{"compound": "Au", "space_group": "Fm-3m", "system": "K dissolved", "method": "optB86b-vdW on r²SCAN geometries", "remark": "the same calculation in r2SCAN missed its lab check on differences between solutes", "equilibrium activation energy of diffusion by vacancies, from its most stable site [eV]": 0.77}
{"compound": "lone W atom adsorbed on Cu(110) with both in-plane lattice constants expanded by 1.5%", "method": "transition-state theory on PBEsol with r²SCAN+rVV10's prefactor", "remark": "not checked against measurements; the adatom is metastable, as it's lower once it enters or rearranges the surface; functionals disagree on its spin; the prefactor is assumed, and may be tenfold off", "rate per path of exchange with a surface atom (25 °C) [s⁻¹]": 2.7e+10, "rate per path of exchange with a surface atom (100 °C) [s⁻¹]": 6.9e+10}
{"compound": "the reaction SiH3CH3* → SiH2CH3* + H* on Ni/Si-terminated NiSi(111) precovered with 1.9 Me-amd per nm²", "system": "1.54 nm² cell, Me-amd: N,N'-dimethylacetamidinate", "method": "r²SCAN+rVV10//rev-vdW-DF2", "remark": "not checked against measurements; the layer rearranges into a higher form than its reference, and a lower one may exist; the search may have missed a lower arrangement of the layer", "reaction energy (each species adsorbed separately) [eV]": -1.06}
{"compound": "hexagonal La2O3", "space_group": "P-3m1", "system": "Si on La's site next to Y on La's site, charge +1, atom: O with 1 Si at 1.68 Å, 1 Y at 2.28 Å and 2 La at 2.46 to 2.47 Å, 1.7 Å from the defect", "method": "r²SCAN ΔSCF", "remark": "such values missed their lab check", "core-level O 1s binding-energy shift (relative to the same site in the perfect crystal) [eV]": 1.48, "core-level O 1s binding-energy shift (relative to the mean over O's sites in the perfect crystal) [eV]": 1.61, "initial-state part of the O 1s shift (relative to the same site in the perfect crystal) [eV]": 0.74, "final-state (screening) part of the O 1s shift (relative to the same site in the perfect crystal) [eV]": 0.74}
{"compound": "bare Ru(0001)", "system": "band of the rock of CH3 bonded to three Ru (2 modes per cell) at the reacting site after the step NMe2* → NMe* + CH3* (earlier: NMe2 is adsorbed alone), 1.0 nm² cell", "method": "rev-vdW-DF2", "remark": "not checked against measurements; the product may have lower forms", "infrared intensity (per cell, field normal to the surface) [km/mol]": 0.0}
{"compound": "amorphous In-Zn oxide (In:Zn = 1:5)", "system": "O atom (bonded to 1 In and 2 Zn; to 1 In and 3 Zn without the defect; 3.17 Å from the defect) at interstitial H (charge -1; as H on metal; nearest metals Zn at 1.7 Å, Zn at 1.7 Å, Zn at 1.9 Å, Zn at 3.1 Å and Zn at 3.2 Å)", "method": "DFT (r2SCAN)", "remark": "such values missed their lab check; a learned potential made the glass; usually not the lowest form at this charge", "quadrupole coupling C_Q of ¹⁷O [MHz]": 1.50, "field-gradient asymmetry η": 0.48}
{"compound": "gas-phase ion-pair formation e⁻ + Ta(NtBu)(NH2) → Ta(NtBu)⁺ + NH2⁻ + e⁻", "method": "CCSD(T)//ωB97X-D3(BJ)", "remark": "not checked against measurements; spin-contaminated; a ground state's spin is unsure", "thermochemical threshold energy at 0 K [eV]": 10.34}
{"compound": "the reaction HCHO* → HCO* + H* on Rh(111) precovered with 3.0 PF3 per nm²", "system": "1.01 nm² cell", "method": "r²SCAN+rVV10//rev-vdW-DF2", "remark": "the same calculation in rev-vdW-DF2 missed its lab check on clean surfaces' barriers; any barrier to entering the layer is left out; the slab's lower magnetic state isn't used", "energy of the transition state relative to the gas-phase reactant [eV]": -1.31}
{"compound": "MeCpPtMe3/H2O2 thermal ALD of Pt on Pt(111)", "system": "doses: 10 Pa for 2 s then 100 Pa for 10 s, with 5 s purges", "method": "a mean-field microkinetic model on optB88-vdW//rev-vdW-DF2 (worse than guessing on published processes)", "remark": "this model missed its lab check; the model has no sink for the precursor's carbon, so any that stays limits growth; saturation is unsure, as dense layers rebuild the surface; self-limited growth, with solid C favoured", "net Pt growth per cycle (100 °C) [atoms/nm²]": 0.18}
{"compound": "monoclinic HfO2", "system": "Zr-Sc pair (Zr_Hf–Sc_Hf), charge 0, spin 1/2, about C1 symmetry, nucleus: O with 3 Hf at 2.04 to 2.18 Å, 2.71 Å from the atom with the most spin", "method": "hybrid DFT (HSE06)", "principal ¹⁷O hyperfine value (smallest in size) [MHz]": -0.87, "principal ¹⁷O hyperfine value (middle in size) [MHz]": -1.30, "principal ¹⁷O hyperfine value (largest in size) [MHz]": -28.8, "core-polarization part of the isotropic ¹⁷O hyperfine coupling [MHz]": 7.72}
{"compound": "indium zinc oxide (amorphous, 5 In per 1 Zn)", "system": "O atom (bonded to 3 In and 1 Zn; 2.83 Å from the defect) at an O vacancy with one H 2.8 Å away (charge -1; as H on metal; the missing O was bonded to 3 In; the metals nearest to the vacant site are In at 1.5 Å, In at 1.9 Å, In at 2.3 Å, In at 2.8 Å and In at 3.4 Å)", "method": "LAK on r²SCAN geometries", "remark": "such values missed their lab check; a learned potential made the glass; metals trap two of the electrons, and in HSE06 such forms are almost never as stable as charge +1", "quadrupole coupling C_Q of ¹⁷O [MHz]": -2.05}
{"compound": "In-Ga-Zn oxide (amorphous, 1:3:2 metal atomic ratio)", "system": "O atom (of those within 4 Å) whose 1s level changes most at an O vacancy holding one H (charge -1; with two electrons trapped on metals)", "method": "HSE06 ΔSCF on r²SCAN geometries", "remark": "not checked against measurements; a learned potential made the glass; without the cell's charged background, about 0.2 eV higher per unit of positive charge; some sites may ionize in a larger cell; some sites aren't minima in HSE06; some sites include a lasting rearrangement of the glass; most sites are probably less stable than at charge +1", "core-level O 1s binding-energy shift (relative to its element's mean in the defect-free film, mean over the 3 sites where it's bonded to 1 In, 1 Ga and 1 Zn) [eV]": -0.60}
{"compound": "reaction Co(iPr-amd)2* → Co(iPr-amd)* + iPr-amd* on Co/Si-terminated CoSi(100) precovered with 20.5 Co per nm²", "system": "1.56 nm² cell, iPr-amd: N,N'-diisopropylacetamidinate", "method": "rev-vdW-DF2", "remark": "this method missed its lab check on clean surfaces' barriers; only an estimate, as no saddle converged", "activation barrier from the adsorbed reactant [eV]": 0.97, "energy of the transition state relative to the gas-phase reactant [eV]": -4.00}
{"compound": "AlN", "space_group": "P63mc", "system": "Be substituting for Al at a c-type threading screw dislocation (TSD), Burgers vector [0001], line along [0001], lowest core structure found, one defect per 10.0 Å of line", "method": "HSE06 on r²SCAN geometries", "remark": "not checked against measurements", "most stable charge state (at the core, Fermi level at mid-gap) [e]": -1, "most stable charge state (in the bulk, Fermi level at mid-gap) [e]": -1, "transition level above the bulk valence band (+1/-1, at the core) [eV]": 2.74, "transition level above the bulk valence band (0/-1, in the bulk) [eV]": 1.00}
{"compound": "a Ga vacancy near the interface of SiO2 on GaN(1-100)", "system": "4.3 Å into the GaN from interface 2, at a site bonded to 4 N, Fermi level at the VBM of GaN, against α-Ga", "method": "DFT (r2SCAN)", "remark": "one site in one model; the defect moves or rebonds away from this site; not converged with the cell's size; not checked against measurements", "formation energy (charge +4) [eV]": 7.09, "formation energy (charge +3) [eV]": 6.52, "formation energy (charge +2) [eV]": 7.03}
{"compound": "monoclinic ZrO2", "space_group": "P21/c", "system": "Tc replacing Zr, net spin 0 μB at charge +3 and 1 μB at charge +2", "method": "DD-r²SCAN", "remark": "such values missed their lab check", "emission width at 0 K (electron capture at charge +3) [eV]": 0.54}
{"compound": "alpha-Al2O3", "space_group": "R-3c", "system": "interstitial Fe, neutral, 2 unpaired electrons, averaged over directions", "method": "PBEsol (partly with r²SCAN force constants) + T-matrix and Boltzmann transport", "remark": "the same calculation in r2SCAN missed its lab check; leaves out scattering by the defect's spin or reorientation; may not be converged in the phonon mesh", "lattice thermal conductivity at 300 K (1e17 defects/cm³) [W/(m K)]": 36.4, "lattice thermal conductivity at 300 K (1e18 defects/cm³) [W/(m K)]": 36.2, "lattice thermal conductivity at 300 K (1e19 defects/cm³) [W/(m K)]": 34.0, "lattice thermal conductivity at 300 K (1e20 defects/cm³) [W/(m K)]": 24.3, "lattice thermal conductivity at 300 K (1e21 defects/cm³) [W/(m K)]": 10.4}
{"compound": "rutile SnO2", "space_group": "P42/mnm", "system": "Be on Sn's site, charge -2, Be relaxed off the site", "method": "HSE06 (partly with r²SCAN force constants) + T-matrix", "remark": "not checked against measurements; the defect's scattering is probably a little low; a charged defect's resonance can depend on the cell's size", "lowest resonant phonon-scattering frequency (sharp or broad, from the scattering phase shifts) [THz]": 4.7}
{"compound": "monoclinic HfO2(010) between TiN(001) electrodes", "system": "N atom (bonded to 1 N at 1.40 Å and 4 Ti at 1.99 to 2.15 Å; 2.4 Å from the defect's centre; 0.4 Å into the electrode from the electrode's outer plane) at interstitial F (2.3 Å into the electrode from the electrode's outer plane) in a stack", "method": "PBEsol ΔSCF on r²SCAN geometries", "remark": "atoms' shifts narrowly missed their lab check; one small model of the interface; the stack has a lower, rebuilt form; includes a wider rearrangement of the stack; atoms move off their sites", "core-level N 1s binding-energy shift (relative to the same atom without the defect) [eV]": 1.00, "initial-state part of the N 1s shift (relative to the same atom without the defect) [eV]": 0.69, "final-state (screening) part of the N 1s shift (relative to the same atom without the defect) [eV]": 0.31}
{"compound": "bare Ge(100) slab with p(2×2) dimer buckling", "system": "C atom (in C2H6N; bonded to 3 H and N; one of 2 alike) of reacted Sn(NMe2)4 (split into C6H18N3Sn (on Ge) and C2H6N (on Ge)), coverage 0.78 per nm²", "method": "PBEsol ΔSCF on r²SCAN+rVV10 geometries", "remark": "not checked against measurements; other products may be lower", "core-level C 1s binding-energy shift (relative to C bonded to 3 H and N in gaseous Sn(NMe2)4) [eV]": -1.15}
{"compound": "SiH2Cl2 + bare rutile GeO2(110) system", "system": "coverage 0.93 per nm², intact", "method": "r²SCAN+rVV10", "remark": "at best metastable, as a reacted form is lower in r2SCAN+rVV10", "net Bader charge on the adsorbate [e]": 0.10, "vacuum level shift on adsorption [eV]": -0.93}
{"compound": "reaction Ni(tmeda)(CH3)Cl* → Ni(tmeda)Cl* + CH3* on Al-terminated Ni2Al3(10-11)", "system": "tmeda: tetramethylethylenediamine", "method": "r²SCAN+rVV10//rev-vdW-DF2", "remark": "this method puts whole depositions too far uphill; a bond is so stretched that an adsorbate may be little more than its pieces", "reaction energy (each species adsorbed separately) [eV]": -0.84}
{"compound": "β-Si3N4(0001) with 6.0 NH2 and 6.0 NH per nm²", "system": "band of the umbrella of CH3 bonded to O (2 modes per cell) at the reacting site after the step N-H* + SiPh(OMe)3 → N-SiPh(OMe)2* + MeOH, 1.5 nm² cell", "method": "DFT-PBEsol", "remark": "not checked against measurements; the product may have lower forms; rough, from few k-points", "infrared intensity (per cell, summed over both in-plane directions) [km/mol]": 8.1}
{"compound": "BN", "space_group": "F-43m", "system": "Sr replacing B, in the growth that favours it most, with chemical potentials relative to the elements of -1.38 eV for Sr and -1.6 eV for B", "method": "r²SCAN with HSE06 band edges + a polaron self-interaction correction", "remark": "not converged with the cell's size; not checked against measurements", "formation energy with Fermi level at valence band top (charge 0) [eV]": 14.93}
{"compound": "gaseous IrO2I2", "system": "name: diiododioxoiridium", "method": "G0W0@ωB97X-D3(BJ)//ωB97X-D3(BJ)", "remark": "not checked against measurements", "binding energy of occupied level 13 (counted from the highest, with levels of like energy grouped) [eV]": 14.0, "binding energy of occupied level 14 (counted from the highest, with levels of like energy grouped) [eV]": 14.5, "binding energy of occupied level 15 (counted from the highest, with levels of like energy grouped) [eV]": 14.6, "binding energy of occupied level 16 (counted from the highest, with levels of like energy grouped) [eV]": 14.6, "binding energy of occupied level 17 (counted from the highest, with levels of like energy grouped) [eV]": 15.7, "binding energy of occupied level 18 (counted from the highest, with levels of like energy grouped) [eV]": 16.0}
{"compound": "Si(100)-(2×1):I with one I per dimer atom", "system": "etch step (*Si)2(*SiI)SiI + H2O(g) + H2O(g) → (*Si)2(*SiI)Si(OH) + HI(g) + H2O(g) (H2O replacing I, with a second H2O as the proton's relay), 1.18 nm² cell", "method": "HSE06-D3(BJ)//r²SCAN+rVV10 with a ωB97M-V cluster correction", "remark": "r2SCAN+rVV10 missed its lab check on barriers; a higher saddle may lie on the way; includes the strain of a crowded layer", "activation barrier (from the adsorbed state) [eV]": 1.21, "transition-state energy (relative to the separated reactants) [eV]": 0.65}
{"compound": "gas-phase abstraction SiH(N(CH3)2)3 + O → SiH(N(CH2)(CH3))(N(CH3)2)2 + OH", "method": "ωB97X-D3(BJ)", "reaction entropy at 298 K and 1 bar [J/(mol K)]": 35.5, "zero-point contribution to the reaction enthalpy [kJ/mol]": -13.4}
{"compound": "CoSi2", "space_group": "Fm-3m", "system": "free-standing 1.13 nm thick (110) film, 6 atomic layers, with 5 H atoms/nm² adsorbed in an ordered layer on the top face, 300 K, current along [001]", "method": "RPBE on rescaled r²SCAN geometries", "remark": "not checked against measurements", "ballistic conductance per width [G₀/nm]": 5.52, "ballistic conductance per cross-sectional area [×10¹⁵ S/m²]": 0.374, "ratio to the bulk's ballistic conductance per area": 0.476, "ratio to the bulk's conductivity (at the same constant relaxation time)": 0.197, "ratio to the clean film's ballistic conductance (along the same crystal direction)": 1.02}
{"compound": "amorphous InGaZnO4 with a surface OH density of 6.9 nm⁻²", "system": "band of the bend of OH bonded to Ga and In (the higher in wavenumber of 2 such; one mode per cell) at the reacting site before the step O-GaMe2* + H2O → O-GaMe(OH)* + CH4 (earlier: GaMe3 binds at O-H and loses Me as CH4), 1.2 nm² cell", "method": "DFT-PBEsol", "remark": "not checked against measurements; one small patch, and a learned potential made the glass; noisy force constants", "infrared intensity (per cell, field normal to the surface) [km/mol]": 7.6}
{"compound": "gas-phase dissociative electron attachment e⁻ + AsMe2(OiPr) → AsMe(OiPr) + CH3⁻", "method": "CCSD(T)//ωB97X-D3(BJ)", "remark": "not checked against measurements", "thermochemical threshold energy at 0 K [eV]": 2.64}
{"compound": "GaSb", "space_group": "F-43m", "system": "primary Ga recoil, bonded to 4 Sb, 144-atom cell at 0 K, kicked about 3° off [110], 38° from pointing at a bonded neighbour, on a line that passes 0.2 Å from the Ga atom 4.3 Å ahead", "method": "r²SCAN molecular dynamics", "remark": "not checked against measurements; from the kinematics of one head-on collision with a free atom", "minimum H ion energy to give the threshold recoil (for any lasting damage) [eV]": 141, "minimum He ion energy to give the threshold recoil (for any lasting damage) [eV]": 38.6, "minimum B ion energy to give the threshold recoil (for any lasting damage) [eV]": 17.1, "minimum F ion energy to give the threshold recoil (for any lasting damage) [eV]": 11.8, "minimum Ar ion energy to give the threshold recoil (for any lasting damage) [eV]": 8.56, "minimum As ion energy to give the threshold recoil (for any lasting damage) [eV]": 7.94}
{"compound": "In-Ga-Zn oxide (amorphous, 5:1:6 metal atomic ratio)", "system": "O atom (neighbours Zn at 1.98 Å (which has 3 O), Zn at 1.99 Å (4 O), Zn at 2.02 Å (4 O), In at 2.30 Å (6 O); 2.33 Å from the defect) at an O vacancy holding one H (charge +1; as H on metal; the missing O was bonded to 4 Zn; nearest metals Zn at 1.9 Å, Zn at 1.9 Å, Zn at 1.9 Å, Zn at 2.2 Å and Ga at 3.4 Å)", "method": "DFT (r2SCAN)", "remark": "such values missed their lab check; a learned potential made the glass", "quadrupole coupling C_Q of ¹⁷O [MHz]": -2.29, "field-gradient asymmetry η": 0.58}